Simulation summary

Compound & Symmetry & System & Functional & Remark & Result & experiment \\
\hline
Cd3Se2S & Cc & Cd vacancy, site 4a at 0.02 0.42 0.01 & r2SCAN+rVV10 with HSE06 band edges & - & no-phonon line energy for electron trapping by the defect in charge state -1 0.65 eV; d$_{FC}$ (electron capture, initial charge state -1) 0.41 eV; mean phonon energy ħω for electron capture at q = -1 14 meV; lower limit on the Huang–Rhys factor for electron capture by a center of charge -1 29.1; classical NMP barrier (e⁻ capture, initial charge state -1) 0.04 eV & - \\
InHgSI & P3m1, trigonal & - & r2SCAN+rVV10 & - & monolayer thickness excluding van der Waals radii 5.60 Å; layer strain upon isolation from the bulk -0.2 %; repeat distance per layer in the bulk 8.82 Å; shortest interatomic distance between layers 3.97 Å & - \\
sulvanite-type copper niobium sulfide & - & (Cu_Nb + Nb_Cu) defect complex, charge: 0 & r2SCAN meta-GGA & - & site-exchange energy for two neighboring atoms 3.12 eV & - \\
HfTe4 & P4/mcc & (100) surface, ending in Te over Te and Hf & r2SCAN+rVV10 & - & average surface stress (f$_{xx}$ + f$_{yy}$)/2 (positive in tension) -0.2 N/m & - \\
wurtzite CdSe & P63mc & Cr on Cd's site & HSE06 hybrid DFT & - & (1+/0) donor level above the valence band 0.41 eV; (1+/0) donor level below the conduction band 1.17 eV & CdSe (P63mc): defect level above the valence band 0.64 eV (for Cr, single donor (0/+)), defect level above the valence band 0.64 eV (for Cr, donor (0/+), substitutional on cation site) \\
Ni-lizardite (nickel silicate hydroxide) & - & - & r2SCAN+U+rVV10 & - & site-projected magnetic moment of Ni 1.71 μ_B & - \\
NbAg$_{3}$Se$_{2}$S$_{2}$ & Cmm2, orthorhombic & W replacing Nb & r2SCAN+rVV10 with HSE06 band edges & - & no-phonon line energy for electron trapping by the defect in charge state +1 1.19 eV; d$_{FC}$ (electron capture, initial charge state +1) 0.06 eV; photoluminescence peak energy for radiative recombination of a conduction-band electron with the defect in charge state +1 1.13 eV; emission linewidth at room temperature for electron capture by the +1 charge state 0.13 eV & - \\
NdTlS$_{2}$ & R$\bar{3}$m, rhombohedral & H at an interstitial site & DD-RSH-CAM & 4f levels left out & (1+/1-) transition level above the valence band 1.13 eV; (1+/1-) transition level below the conduction band 1.25 eV & - \\
barium sulfate (BaSO$_{4}$) & Pnma, orthorhombic & Sm replacing Ba, under the most favorable growth conditions for the defect & r2SCAN with HSE06 band edges & - & energy of formation for net charge +1 with the electron chemical potential at the VBM -3.02 eV; energy of formation for net charge -1 with the electron chemical potential at the VBM 6.91 eV; energy of formation for net charge -3 with the electron chemical potential at the VBM 18.81 eV & - \\
ordered CdSe$_{0.5}$S$_{0.5}$ & P$\bar{4}$m2, tetragonal & Se on the Cd site, under the most favorable growth conditions for the defect & r2SCAN+rVV10 with HSE06 band edges & further charges may be stable & energy of formation for net charge +2 with the electron chemical potential at the VBM 0.92 eV; energy of formation for net charge +1 with the electron chemical potential at the VBM 1.09 eV; energy of formation for net charge 0 with the electron chemical potential at the VBM 1.60 eV & - \\
monazite-type strontium selenate & - & F replacing O, Wyckoff position 4e at (0.33, 0.61, 0.02) & r2SCAN with HSE06 band edges & - & (0/1-) acceptor level above the valence band 3.36 eV; (0/1-) acceptor level below the conduction band 2.61 eV & - \\
TlI & Cmcm & (001) surface, ending in TlI over TlI, from the bulk band edges & r2SCAN+rVV10 & - & electron affinity χ 3.23 eV & TlI (Cmcm): electron affinity 3 eV (p-type) \\
(100)-oriented NbInF$_{6}$ surface & Fm$\bar{3}$m, cubic & terminated by F over InNbF$_{4}$, from the bulk band edges & r2SCAN meta-GGA & - & IP 7.24 eV & - \\
NbS$_{4}$ & C2/c, monoclinic & P replacing S, Wyckoff position 8f (0.25, 0.44, 0.56) & r2SCAN+rVV10 with HSE06 band edges & - & emission linewidth at room temperature for electron capture by the 0 charge state 0.22 eV & - \\
(10$\bar{1}$1)-oriented CuNiSb$_{2}$ surface & P$\bar{3}$m1, trigonal & terminated by half a layer of Ni over Sb & r2SCAN meta-GGA & - & γ$_{surf}$ 0.89 J/m² & - \\
ScVO2(SeO3)2 & P21/c & Sc on V's site & r2SCAN with HSE06 band edges & further charges may be stable & 300 K emission peak width (FWHM) for capture of a VBM hole by the -2 charge state 0.58 eV & - \\